Relaxed structures from a DFT study of a kink in the A step (close-packed, with a square microfacet) on the (111) surface of Al (Fm-3m); unreconstructed, from the vicinal (15 13 23) surface with kinks 12.8 Å apart and terraces 9.3 Å wide

They can include metastable forms, forms that only their symmetry keeps from distorting, and reference structures, such as a clean host or a free molecule. Many lattices were held, and may come from another functional.

A slab (132 Al atoms), relaxed in PBEsol:
132
Lattice="13.0175 0 0 0.3099 9.4163 0 0 0 29.3" pbc="T T F"
Al 1.612 3.71 6.088
Al 11.906 4.185 6.184
Al 9.143 4.68 6.307
Al 6.361 5.179 6.429
Al 3.561 5.641 6.525
Al 0.734 6.243 6.695
Al 10.988 6.731 6.807
Al 8.213 7.228 6.926
Al 5.439 7.727 7.037
Al 2.658 8.225 7.147
Al 12.865 8.786 7.286
Al 10.074 9.287 7.422
Al 6.977 0.375 7.547
Al 4.193 0.888 7.649
Al 1.409 1.428 7.651
Al 11.62 1.953 7.832
Al 8.829 2.46 7.959
Al 6.052 2.969 8.093
Al 3.301 3.488 8.312
Al 0.468 4.067 8.557
Al 10.69 4.586 8.677
Al 7.894 5.094 8.802
Al 5.108 5.604 8.919
Al 2.331 6.132 9.051
Al 12.558 6.667 9.201
Al 9.775 7.18 9.32
Al 6.991 7.696 9.447
Al 4.209 8.204 9.559
Al 1.418 8.734 9.672
Al 11.634 9.264 9.816
Al 8.525 0.363 9.947
Al 5.726 0.881 10.068
Al 2.922 1.396 10.161
Al 0.151 1.911 10.279
Al 10.382 2.438 10.419
Al 7.602 2.951 10.553
Al 4.827 3.468 10.705
Al 2.044 4.001 10.859
Al 12.249 4.524 11.029
Al 9.457 5.045 11.157
Al 6.666 5.565 11.282
Al 3.88 6.089 11.414
Al 1.097 6.622 11.556
Al 11.321 7.14 11.689
Al 8.534 7.66 11.812
Al 5.744 8.176 11.934
Al 2.954 8.695 12.058
Al 13.179 9.223 12.193
Al 10.075 0.329 12.326
Al 7.282 0.843 12.453
Al 4.487 1.356 12.572
Al 1.702 1.879 12.698
Al 11.935 2.4 12.833
Al 9.146 2.917 12.967
Al 6.359 3.434 13.103
Al 3.573 3.953 13.244
Al 0.781 4.474 13.392
Al 11.007 5 13.535
Al 8.217 5.519 13.668
Al 5.428 6.037 13.802
Al 2.641 6.561 13.936
Al 12.87 7.078 14.065
Al 10.08 7.599 14.199
Al 7.289 8.119 14.33
Al 4.496 8.635 14.454
Al 1.707 9.155 14.587
Al 11.621 0.261 14.713
Al 8.832 0.781 14.846
Al 6.038 1.297 14.97
Al 3.247 1.817 15.101
Al 0.457 2.338 15.235
Al 10.687 2.856 15.364
Al 7.899 3.379 15.498
Al 5.111 3.897 15.632
Al 2.32 4.416 15.765
Al 12.547 4.943 15.908
Al 9.755 5.463 16.056
Al 6.969 5.982 16.197
Al 4.181 6.499 16.333
Al 1.393 7.016 16.467
Al 11.625 7.537 16.602
Al 8.84 8.06 16.728
Al 6.046 8.573 16.847
Al 3.252 9.087 16.974
Al 0.148 0.193 17.107
Al 10.374 0.721 17.242
Al 7.583 1.241 17.366
Al 4.793 1.757 17.488
Al 2.007 2.277 17.611
Al 12.231 2.794 17.744
Al 9.448 3.328 17.886
Al 6.662 3.851 18.018
Al 3.871 4.371 18.143
Al 1.079 4.893 18.271
Al 11.284 5.416 18.441
Al 8.5 5.948 18.595
Al 5.725 6.466 18.747
Al 2.946 6.979 18.881
Al 13.176 7.505 19.021
Al 10.406 8.02 19.139
Al 7.602 8.535 19.232
Al 4.803 9.053 19.353
Al 1.693 0.153 19.484
Al 11.909 0.682 19.628
Al 9.119 1.213 19.741
Al 6.336 1.72 19.853
Al 3.553 2.236 19.98
Al 0.77 2.749 20.099
Al 10.996 3.284 20.249
Al 8.219 3.813 20.381
Al 5.434 4.322 20.498
Al 2.637 4.831 20.623
Al 12.86 5.349 20.743
Al 10.027 5.928 20.988
Al 7.275 6.447 21.207
Al 4.499 6.956 21.341
Al 1.707 7.464 21.468
Al 11.918 7.988 21.649
Al 9.134 8.529 21.651
Al 6.35 9.042 21.753
Al 3.253 0.13 21.878
Al 0.462 0.63 22.014
Al 10.669 1.191 22.153
Al 7.888 1.69 22.263
Al 5.115 2.188 22.374
Al 2.339 2.686 22.493
Al 12.593 3.173 22.605
Al 9.767 3.775 22.775
Al 6.966 4.237 22.871
Al 4.185 4.737 22.993
Al 1.421 5.231 23.116
Al 11.715 5.707 23.212

A slab (92 Al atoms), relaxed in PBEsol:
92
Lattice="13.0175 0 0 0.3099 9.4163 0 0 0 24" pbc="T T F"
Al 10.603 4.692 6.074
Al 7.88 5.178 6.177
Al 5.112 5.672 6.298
Al 2.337 6.175 6.42
Al 12.552 6.63 6.532
Al 9.726 7.23 6.705
Al 6.963 7.721 6.809
Al 4.182 8.225 6.93
Al 1.405 8.719 7.039
Al 11.649 9.218 7.154
Al 8.531 0.361 7.285
Al 5.738 0.864 7.41
Al 2.943 1.376 7.535
Al 0.165 1.885 7.631
Al 10.404 2.42 7.638
Al 7.592 2.945 7.804
Al 4.797 3.452 7.933
Al 2.02 3.964 8.069
Al 12.283 4.477 8.307
Al 9.456 5.057 8.548
Al 6.66 5.575 8.666
Al 3.864 6.083 8.792
Al 1.081 6.59 8.916
Al 11.319 7.111 9.056
Al 8.526 7.647 9.204
Al 5.74 8.163 9.322
Al 2.957 8.681 9.45
Al 13.192 9.198 9.56
Al 10.091 0.307 9.672
Al 7.292 0.835 9.804
Al 4.492 1.355 9.939
Al 1.693 1.873 10.055
Al 11.906 2.386 10.15
Al 9.133 2.901 10.267
Al 6.347 3.427 10.405
Al 3.561 3.941 10.543
Al 0.787 4.456 10.712
Al 11.021 4.986 10.871
Al 8.217 5.507 11.045
Al 5.424 6.03 11.171
Al 2.639 6.546 11.3
Al 12.874 7.066 11.426
Al 10.085 7.588 11.558
Al 7.288 8.114 11.69
Al 4.496 8.635 11.815
Al 1.704 9.155 11.941
Al 11.624 0.261 12.059
Al 8.832 0.781 12.185
Al 6.04 1.303 12.31
Al 3.243 1.828 12.442
Al 0.453 2.35 12.574
Al 10.689 2.871 12.7
Al 7.903 3.386 12.829
Al 5.11 3.91 12.955
Al 2.307 4.431 13.129
Al 12.541 4.96 13.288
Al 9.766 5.475 13.457
Al 6.98 5.99 13.595
Al 4.194 6.515 13.733
Al 1.422 7.031 13.85
Al 11.635 7.544 13.945
Al 8.836 8.062 14.061
Al 6.035 8.581 14.196
Al 3.236 9.109 14.328
Al 0.136 0.219 14.44
Al 10.371 0.735 14.55
Al 7.588 1.253 14.678
Al 4.801 1.769 14.796
Al 2.009 2.305 14.944
Al 12.246 2.826 15.084
Al 9.464 3.333 15.208
Al 6.668 3.842 15.334
Al 3.871 4.359 15.452
Al 1.044 4.94 15.693
Al 11.308 5.452 15.931
Al 8.531 5.964 16.067
Al 5.736 6.471 16.196
Al 2.923 6.996 16.362
Al 13.163 7.532 16.369
Al 10.384 8.04 16.465
Al 7.589 8.552 16.59
Al 4.796 9.055 16.715
Al 1.678 0.198 16.846
Al 11.922 0.697 16.961
Al 9.145 1.191 17.07
Al 6.365 1.695 17.191
Al 3.602 2.187 17.295
Al 0.775 2.787 17.468
Al 10.991 3.241 17.58
Al 8.215 3.744 17.702
Al 5.448 4.239 17.823
Al 2.725 4.724 17.926
